| Compound | Symmetry | System | Functional | Remark | Result |
|---|---|---|---|---|---|
| C | Fd3̄m | Fe at a substitutional site (Fe_C), uncharged | HSE | from a small supercell, whose images affect the defect strongly | distance from Fe to C (the 4 nearest C) 1.73 Å; stretching force constant between Fe and C (the 4 nearest C) 29.7 eV/Å² |
| 4H-SiC | P6₃mc | substitutional Fe impurity at the C site (Fe_C), iron shifted off the quasicubic carbon position in the 4H phase, relaxed geometry, net charge +2, 2 unpaired electrons | r²SCAN | - | distance from Fe to C (the 2nd to 3rd nearest C among the neighbors of Fe and of its starting site) 2.33 Å; stretching force constant between Fe and C (the 2nd to 3rd nearest C among the neighbors of Fe and of its starting site) 1.5 eV/Å²; distance from Fe to Si (the 4th nearest Si among the neighbors of Fe and of its starting site) 2.77 Å; stretching force constant between Fe and Si (the 4th nearest Si among the neighbors of Fe and of its starting site) -0.7 eV/Å² |